Calculated properties

## RbMnP2O7 (space group P2_1/c, no. 14), (110) surface plane, top layer O, then a half-occupied layer of Rb2O2 and Rb
r2SCAN+U results
shift of the outer O atoms toward the vacuum, relative to the slab midplane: -0.06 angstrom

## KCu4AsS4 (space group P2_1, no. 4), Co_As
r2SCAN with HSE06 band edges results
remark: further charges may be stable
transition level ε(0/-1) measured from the VBM: 1.16 eV
transition level ε(0/-1) measured down from the CBM: 1.09 eV
transition level ε(-1/-2) measured from the VBM: 2.05 eV
transition level ε(-1/-2) measured down from the CBM: 0.20 eV

## Y2CSe (space group R-3m, no. 166), (10-11) surface plane, top layer a half-occupied layer of Se, then Y
r²SCAN results
direction-averaged surface stress (tensile positive): 1.3 N/m

## potassium magnesium phosphide (KMgP) (space group P4/nmm, no. 129), (101) surface plane, top layer K, then Mg, from the bulk band edges
HSE06 results
ionisation energy: 3.04 eV

## Ag2NiRhO4 (space group P2/m)
r²SCAN results
μ_0M_s: 0.12 T
Fermi-level spin polarization: 100 %

## In3AsSe6 (space group P-1), F on Se's site, site 2i at 0.26 0.95 0.09, in the growth that favours it most
r2SCAN+rVV10 with HSE06 band edges results
formation energy in the +1 charge state with the Fermi level at the valence band maximum: -0.02 eV
formation energy in the 0 charge state with the Fermi level at the valence band maximum: 1.38 eV
formation energy in the -1 charge state with the Fermi level at the valence band maximum: 1.94 eV

## monoclinic hafnia, (C_O–F_i) defect complex
HSE06 results
remark: the host may rearrange around C_O–F_i(-1); C_O–F_i can rearrange into a lower defect; F_i can rearrange into a lower defect
pair binding energy for C_O⁰ + F_i⁻¹ -> (C_O-F_i)⁻¹ (energy cost of separating the pair): 1.49 eV

## wurtzite ZnO (space group P63mc), Mg on Zn's site next to N on O's site
r²SCAN results
remark: the host may rearrange around Mg_Zn–N_O(+3)
transition level ε(+3/0) measured from the VBM: -0.51 eV

## perovskite yttrium scandate, V_Y
r2SCAN with HSE06 band edges results
transition level ε(+1/-1) measured from the VBM: 1.25 eV
transition level ε(+1/-1) measured down from the CBM: 5.08 eV
transition level ε(-1/-2) measured from the VBM: 1.39 eV
transition level ε(-1/-2) measured down from the CBM: 4.94 eV
transition level ε(-2/-3) measured from the VBM: 1.59 eV
transition level ε(-2/-3) measured down from the CBM: 4.74 eV

## Ba2SrIr intermetallic (space group Immm, no. 71)
r2SCAN+rVV10 results
theoretical energy band gap of an isolated layer: 0.00 eV

## θ-aluminum oxide, V_O-mediated N_O diffusion, singly negative
CCSD(T) embedded in RPA+ results
remark: At the highest saddle the closed shell isn't the lowest electronic state; The program warned of gap_may_close; A doubles amplitude reaches 0.19, so one determinant may be a poor start; this method missed its lab check
activation energy for migration along [0 1 0]: 4.86 eV

## cesium silver hafnium telluride (CsAgHfTe3) (space group P2_1/m, no. 11), Co_Hf
r2SCAN+rVV10 with HSE06 band edges results
remark: further charges may be stable
number of singly occupied orbitals in the 0 charge state: 1
number of singly occupied orbitals in the -2 charge state: 3

## cubic scandia (space group Ia-3, no. 206), W_i
HSE06 results
remark: further charges may be stable
transition level ε(+3/+2) measured from the VBM: 2.97 eV
transition level ε(+3/+2) measured down from the CBM: 2.74 eV
transition level ε(+2/+1) measured from the VBM: 3.21 eV
transition level ε(+2/+1) measured down from the CBM: 2.51 eV
transition level ε(+1/0) measured from the VBM: 4.36 eV
transition level ε(+1/0) measured down from the CBM: 1.35 eV

## Hf2Ge (space group I4/mcm), (110) surface, ending in Hf over 2 Ge
r²SCAN results
vacuum work function: 3.26 eV

## Mn(OH)Cl (space group Pnma), (100) surface, ending in Cl (out of OHCl) over Mn, OH (out of OHCl), OHCl, Mn, Mn, OHCl and OHCl
r2SCAN+U+rVV10 results
shift of the outer Cl atoms toward the vacuum, relative to the slab midplane: 0.25 angstrom

## hafnium niobium carbide (HfNbC2) (space group R-3m, no. 166), (0001) surface plane, top layer a half-occupied layer of Hf, then C
r²SCAN results
direction-averaged surface stress (tensile positive): 1.6 N/m

## TeSe2 (space group C2, no. 5), (100) surface plane, top layer Se, then Te, from the bulk band edges
HSE06 results
E_vac − E_CBM: 4.18 eV

## silver platinum bromide (Ag2PtBr8) (space group C2/m, no. 12)
r2SCAN+rVV10 results
d_NN(Br–Br): 2.43 angstrom
minimum platinum–bromine bond distance d_min: 2.48 angstrom
minimum silver–bromine bond distance d_min: 2.59 angstrom

## manganese cobalt germanide (Mn2CoGe) (space group Imm2, no. 44), (011) surface plane, top layer a half-occupied layer of Mn, then Ge
r²SCAN results
vacuum work function: 4.04 eV

## cadmium zinc selenide (Cd3ZnSe4) (space group P-43m, no. 215), Se_Cd
HSE06 results
transition level ε(+2/+1) measured from the VBM: 0.18 eV
transition level ε(+2/+1) measured down from the CBM: 1.52 eV
transition level ε(+1/0) measured from the VBM: 0.50 eV
transition level ε(+1/0) measured down from the CBM: 1.20 eV

## rhodium telluride (Rh3Te4) (space group C2/m, no. 12), (100) surface plane, top layer Te, then Te and Rh
r²SCAN results
vacuum work function: 5.00 eV

## barium palladium phosphide (BaPd2P4) (space group I4/mmm, no. 139), (101) surface plane, top layer a half-occupied layer of Ba, then Pd
r²SCAN results
shift of the outer Ba atoms toward the vacuum, relative to the slab midplane: -0.41 angstrom

## Zn5Se4S (space group R3m), S on Zn's site, site 3a at 0 0 0.6
DD-RSH-CAM results
transition level ε(+2/+1) measured from the VBM: 0.19 eV
transition level ε(+2/+1) measured down from the CBM: 2.89 eV
transition level ε(+1/0) measured from the VBM: 0.74 eV
transition level ε(+1/0) measured down from the CBM: 2.33 eV
transition level ε(0/-1) measured from the VBM: 2.07 eV
transition level ε(0/-1) measured down from the CBM: 1.01 eV

## Mg2SnSiP4 (space group I-4, no. 82), As_Si
r2SCAN with HSE06 band edges results
FWHM at 300 K of the luminescence from hole capture by a centre of charge 0: 0.28 eV